Calculated properties

When gaseous AlH3(PMe3) (name: trihydrido(trimethylphosphine)aluminium) is calculated with CCSD(T)//ωB97X-D3(BJ) (remark: not checked against measurements), the vertical ionization energy is 9.79 eV and the adiabatic ionization energy (the cation is in loosely held pieces) is 7.85 eV. We ran ωB97M-V//ωB97X-D3(BJ) on gaseous TiMeCl (name: chloro(methyl)titanium) (remark: not checked against measurements) and found that its vertical ionization energy is 7.60 eV, its adiabatic ionization energy is 7.36 eV and its vertical electron affinity is 0.83 eV. When gaseous SnMe3(NC4H8) (name: trimethyl(pyrrolidino)tin) is calculated with r2SCAN-D4//ωB97X-D3(BJ) (remark: not checked against measurements), the vertical ionization energy is 7.27 eV and the adiabatic ionization energy is 6.51 eV. When gaseous IrClBr (name: bromochloroiridium) is calculated with r2SCAN-D4//ωB97X-D3(BJ) (remark: not checked against measurements), the vertical ionization energy is 9.55 eV, the vertical electron affinity is 2.83 eV, the adiabatic electron affinity is 2.92 eV and the anion vertical detachment energy is 3.04 eV. When gaseous Hf(OH) (name: hydroxohafnium) is calculated with B2GP-PLYP-D3(BJ)//ωB97X-D3(BJ) (remark: not checked against measurements), the vertical ionization energy is 6.54 eV and the adiabatic ionization energy is 6.44 eV. When gaseous BF (name: boron monofluoride) is calculated with PBE0-D3(BJ)//ωB97X-D3(BJ), the vertical ionization energy is 10.94 eV and the adiabatic ionization energy is 10.85 eV. We ran CCSD(T)//ωB97X-D3(BJ) on gaseous Zn(OSiH3) (name: (siloxo)zinc) (remark: not checked against measurements) and found that its vertical ionization energy is 8.95 eV, its vertical electron affinity is 1.88 eV, its adiabatic electron affinity is 2.10 eV and its anion vertical detachment energy is 2.54 eV. We ran ωB97M-V//ωB97X-D3(BJ) on gaseous Ru(CO)2(PF3) (name: dicarbonyl(trifluorophosphine)ruthenium) (remark: not checked against measurements) and found that its vertical ionization energy is 7.94 eV, its adiabatic ionization energy is 7.11 eV, its vertical electron affinity is 1.50 eV, its adiabatic electron affinity is 1.90 eV and its anion vertical detachment energy is 2.40 eV. When gaseous InFCl (name: chlorofluoroindium) is calculated with ωB97M-V//ωB97X-D3(BJ) (remark: not checked against measurements), the vertical ionization energy is 9.54 eV, the adiabatic ionization energy is 8.49 eV, the vertical electron affinity is 2.72 eV, the adiabatic electron affinity is 3.25 eV and the anion vertical detachment energy is 3.65 eV. When gaseous Mo(O)Et (name: ethyloxomolybdenum) is calculated with ωB97M-V//ωB97X-D3(BJ) (remark: not checked against measurements), the vertical ionization energy is 7.24 eV and the vertical electron affinity is 0.69 eV. We ran PBE0-D3(BJ)//ωB97X-D3(BJ) on gaseous AsH2(NCO) (name: (isocyanato)arsine) (remark: not checked against measurements) and found that its vertical ionization energy is 9.92 eV, its adiabatic ionization energy is 9.51 eV, its adiabatic electron affinity is 0.68 eV and its anion vertical detachment energy is 2.60 eV. When gaseous BBrI (name: bromoiodoboron) is calculated with PBE0-D3(BJ)//ωB97X-D3(BJ) (remark: not checked against measurements), the vertical ionization energy is 8.18 eV, the vertical electron affinity is 0.82 eV, the adiabatic electron affinity is 1.60 eV and the anion vertical detachment energy is 2.47 eV. We ran B2GP-PLYP-D3(BJ)//ωB97X-D3(BJ) on gaseous FeCpCl(CO)2 (name: dicarbonylchloro(cyclopentadienyl)iron) (remark: not checked against measurements) and found that its vertical ionization energy is 7.82 eV and its adiabatic ionization energy is 7.66 eV. When gaseous Fe(CO)4(PH3) (name: tetracarbonyl(phosphine)iron) is calculated with PBE0-D3(BJ)//ωB97X-D3(BJ) (remark: not checked against measurements; the double hybrid and the other functionals disagree), the vertical ionization energy is 7.91 eV, the adiabatic ionization energy is 7.07 eV and the adiabatic electron affinity (the anion is in loosely held pieces) is 1.03 eV. We ran B2GP-PLYP-D3(BJ)//ωB97X-D3(BJ) on gaseous MnH(CO)5 (name: pentacarbonylhydridomanganese) (remark: not checked against measurements; the double hybrid and the other functionals disagree) and found that its vertical ionization energy is 9.77 eV and its adiabatic ionization energy is 9.61 eV. When gaseous As(OMe) (name: methoxoarsenic) is calculated with r2SCAN-D4//ωB97X-D3(BJ) (remark: not checked against measurements), the vertical ionization energy is 8.30 eV, the adiabatic ionization energy is 8.08 eV, the vertical electron affinity is 0.73 eV, the adiabatic electron affinity is 0.85 eV and the anion vertical detachment energy is 0.90 eV. We ran r2SCAN-D4//ωB97X-D3(BJ) on gaseous NClBr (name: bromochloronitrogen) (remark: not checked against measurements) and found that its vertical ionization energy is 9.89 eV, its adiabatic ionization energy is 9.81 eV, its vertical electron affinity is 1.50 eV, its adiabatic electron affinity (the anion is in loosely held pieces) is 2.27 eV and its anion vertical detachment energy (the anion is in loosely held pieces) is 3.73 eV. When gaseous MoBr2 (name: molybdenum dibromide) is calculated with B2GP-PLYP-D3(BJ)//ωB97X-D3(BJ) (remark: not checked against measurements), the vertical ionization energy is 8.45 eV, the adiabatic ionization energy is 8.31 eV, the vertical electron affinity is 1.89 eV, the adiabatic electron affinity is 2.56 eV and the anion vertical detachment energy is 2.82 eV. We ran B2GP-PLYP-D3(BJ)//ωB97X-D3(BJ) on gaseous HCN (name: hydrogen cyanide) and found that its vertical ionization energy is 13.79 eV and its adiabatic ionization energy is 13.53 eV. When gaseous CuCp(CO) (name: carbonyl(cyclopentadienyl)copper) is calculated with ωB97M-V//ωB97X-D3(BJ) (remark: not checked against measurements), the vertical ionization energy is 8.02 eV and the adiabatic ionization energy is 7.78 eV. When gaseous VO(OMe) (name: methoxooxovanadium) is calculated with r2SCAN-D4//ωB97X-D3(BJ) (remark: not checked against measurements), the vertical ionization energy is 8.02 eV, the adiabatic ionization energy is 7.29 eV, the vertical electron affinity is 1.30 eV, the adiabatic electron affinity is 1.51 eV and the anion vertical detachment energy is 1.45 eV. When gaseous MoO2HCl (name: chlorohydridodioxomolybdenum) is calculated with CCSD(T)//ωB97X-D3(BJ) (remark: not checked against measurements), the vertical ionization energy is 12.16 eV, the adiabatic ionization energy (the cation is rearranged) is 9.02 eV, the vertical electron affinity is 1.75 eV, the adiabatic electron affinity is 2.40 eV and the anion vertical detachment energy is 2.72 eV. We ran B2GP-PLYP-D3(BJ)//ωB97X-D3(BJ) on gaseous InCl2(Me-amd) (name: dichloro(N,N'-dimethylacetamidinato)indium) (remark: not checked against measurements) and found that its vertical ionization energy is 8.57 eV, its adiabatic ionization energy is 8.19 eV, its adiabatic electron affinity is 1.05 eV and its anion vertical detachment energy is 2.49 eV. We ran B2GP-PLYP-D3(BJ)//ωB97X-D3(BJ) on gaseous Ta(NtBu)(NEtMe) (name: (tert-butylimido)(ethylmethylamido)tantalum) (remark: not checked against measurements) and found that its vertical ionization energy is 5.97 eV, its adiabatic ionization energy (the cation is rearranged) is 5.70 eV, its vertical electron affinity is 0.25 eV, its adiabatic electron affinity is 0.50 eV and its anion vertical detachment energy is 1.05 eV.